DFT results

CsSbF4 (Pbam) by r2SCAN → hole mass (along c) 2.5 m_e
ordered ScAs0.25P0.75 (Cmmm) by r2SCAN → reflectance (450 nm) 39 %, reflectance (550 nm) 41 %, reflectance (633 nm) 42 %, reflectance (650 nm) 42 %
Cs4SrF6 (R-3c) by r2SCAN → energy above hull 27 meV/atom, cohesive energy 4.10 eV/atom, density 4.49 g/cm³
Ba2Ru2P2N (C2/m) by r2SCAN → resistivity times mean free path along worst axis 62.4 ×10⁻¹⁶ Ω m²